Relaxed structures from a DFT study of SiH2I2 adsorbed on Si-terminated Mo5Si3(110)

They can include metastable forms and reference structures, such as a clean host or a free molecule. Learned potentials proposed many of the starting structures, and made any amorphous part.

A slab (H2I2Mo30Si25), relaxed in rev-vdW-DF2 with the first 21 atoms held:
59
Lattice="10.0396 0 0 -0.743 10.012 0 0 0 22.5" pbc="T T F"
Si 9.141 0.834 6
Si 7.344 2.503 6
Si 5.547 4.172 6
Si 3.75 5.84 6
Si 1.953 7.509 6
Si 0.156 9.178 6
Mo 6.842 0.161 7.01
Mo 1.4 1.508 7.01
Mo 3.248 3.498 7.01
Mo 7.846 4.845 7.01
Mo -0.346 6.835 7.01
Mo 4.251 8.183 7.01
Si 4.121 0.834 7.129
Si 0.527 4.172 7.129
Si 6.973 7.509 7.129
Mo 8.93 2.409 8.058
Mo 5.758 2.597 8.058
Mo 5.335 5.746 8.058
Mo 2.164 5.935 8.058
Mo 1.741 9.083 8.058
Mo 8.61 9.272 8.058
Mo 5.009 0.01 9.424
Si 0.765 0.825 9.378
Si 7.463 0.834 9.38
Mo 3.232 1.66 9.392
Mo 1.416 3.346 9.392
Si 3.882 4.182 9.378
Si 7.225 4.173 9.38
Mo -0.362 4.997 9.424
Si 0.279 7.504 9.38
Si 3.626 7.514 9.38
Mo 7.86 6.685 9.474
Mo 6.084 8.334 9.474
Mo 8.926 2.413 10.731
Mo 5.76 2.594 10.731
Mo 2.159 5.938 10.731
Mo 1.745 9.082 10.731
Mo 5.376 5.791 10.753
Mo 8.567 9.228 10.753
Si 4.051 0.899 11.74
Mo 1.403 1.513 11.704
Mo 3.244 3.494 11.704
Si 0.596 4.108 11.74
Mo 6.805 0.189 11.814
Mo 7.882 4.818 11.814
Mo -0.317 6.801 11.815
Mo 4.221 8.217 11.814
Si 6.971 7.51 11.945
Si 9.159 0.842 12.764
Si 7.343 2.504 12.791
Si 5.527 4.165 12.764
Si 3.743 5.821 12.764
Si 1.952 7.51 12.791
Si 0.16 9.198 12.764
I 8.995 5.63 14.289
I 4.948 9.388 14.288
Si 6.969 7.507 14.369
H 6.119 6.59 15.198
H 7.813 8.416 15.214

A slab (H2I2Mo30Si25), relaxed in rev-vdW-DF2 with the first 21 atoms held:
59
Lattice="10.0396 0 0 -0.743 10.012 0 0 0 22.5" pbc="T T F"
Si 9.141 0.834 6
Si 7.344 2.503 6
Si 5.547 4.172 6
Si 3.75 5.84 6
Si 1.953 7.509 6
Si 0.156 9.178 6
Mo 6.842 0.161 7.01
Mo 1.4 1.508 7.01
Mo 3.248 3.498 7.01
Mo 7.846 4.845 7.01
Mo -0.346 6.835 7.01
Mo 4.251 8.183 7.01
Si 4.121 0.834 7.129
Si 0.527 4.172 7.129
Si 6.973 7.509 7.129
Mo 8.93 2.409 8.058
Mo 5.758 2.597 8.058
Mo 5.335 5.746 8.058
Mo 2.164 5.935 8.058
Mo 1.741 9.083 8.058
Mo 8.61 9.272 8.058
Mo 5.004 0.012 9.423
Si 0.787 0.818 9.38
Si 7.471 0.834 9.371
Mo 3.237 1.656 9.416
Mo 1.409 3.346 9.408
Si 3.863 4.191 9.375
Si 7.224 4.179 9.39
Mo -0.363 4.997 9.437
Mo 7.863 6.681 9.428
Si 0.286 7.509 9.394
Si 3.622 7.512 9.401
Mo 6.077 8.325 9.416
Mo 8.928 2.447 10.743
Mo 5.747 2.591 10.714
Mo 5.357 5.754 10.746
Mo 8.607 9.239 10.727
Mo 2.134 5.921 10.759
Mo 1.765 9.087 10.779
Mo 6.855 0.175 11.703
Mo 1.39 1.508 11.721
Mo 3.241 3.464 11.702
Si 4.106 0.842 11.789
Si 0.579 4.122 11.77
Mo -0.405 6.841 11.837
Si 6.945 7.536 11.75
Mo 4.293 8.176 11.842
Mo 7.83 4.834 11.856
Si 9.124 0.837 12.747
Si 3.758 5.782 12.739
Si 7.307 2.46 12.78
Si 5.514 4.138 12.775
Si 1.894 7.479 12.822
Si 0.122 9.215 12.766
I 8.812 5.807 14.333
I 4.674 8.777 14.702
Si 2.355 7.732 15.1
H 2.58 6.497 15.913
H 1.59 8.726 15.916

A slab (H2I2Mo30Si25), relaxed in rev-vdW-DF2 with the first 21 atoms held:
59
Lattice="10.0396 0 0 -0.743 10.012 0 0 0 22.5" pbc="T T F"
Si 9.141 0.834 6
Si 7.344 2.503 6
Si 5.547 4.172 6
Si 3.75 5.84 6
Si 1.953 7.509 6
Si 0.156 9.178 6
Mo 6.842 0.161 7.01
Mo 1.4 1.508 7.01
Mo 3.248 3.498 7.01
Mo 7.846 4.845 7.01
Mo -0.346 6.835 7.01
Mo 4.251 8.183 7.01
Si 4.121 0.834 7.129
Si 0.527 4.172 7.129
Si 6.973 7.509 7.129
Mo 8.93 2.409 8.058
Mo 5.758 2.597 8.058
Mo 5.335 5.746 8.058
Mo 2.164 5.935 8.058
Mo 1.741 9.083 8.058
Mo 8.61 9.272 8.058
Mo 5.003 0.014 9.416
Si 0.786 0.84 9.398
Si 7.479 0.828 9.376
Mo 1.41 3.344 9.45
Si 3.858 4.158 9.402
Si 7.22 4.18 9.378
Mo -0.354 4.995 9.413
Mo 7.855 6.691 9.427
Si 0.281 7.512 9.379
Si 3.618 7.506 9.378
Mo 6.085 8.326 9.423
Mo 3.234 1.659 9.459
Mo 8.961 2.415 10.742
Mo 5.738 2.594 10.711
Mo 5.323 5.737 10.728
Mo 1.732 9.115 10.742
Mo 8.606 9.271 10.722
Mo 2.176 5.897 10.754
Mo 6.802 0.148 11.714
Mo 7.902 4.872 11.72
Mo -0.36 6.802 11.72
Mo 4.253 8.217 11.716
Si 4.131 0.815 11.808
Si 0.522 4.185 11.802
Si 6.962 7.518 11.821
Mo 1.355 1.477 11.929
Mo 3.297 3.523 11.956
Si 7.336 2.497 12.716
Si 1.946 7.515 12.739
Si 9.06 0.786 12.786
Si 5.662 4.261 12.776
Si 3.762 5.925 12.809
Si 0.115 9.112 12.793
H 4.396 3.296 13.397
H 1.239 1.548 13.747
Si 2.344 2.714 14.056
I 0.845 4.084 15.513
I 3.701 1.326 15.64
